Computed values

[r2SCAN] orthorhombic MgRh₂Pt (space group Imma): Rh 4d contribution to N(EF) in states per eV per Rh atom = 1.00, Pt 5d contribution to N(EF) in states per eV per Pt atom = 0.47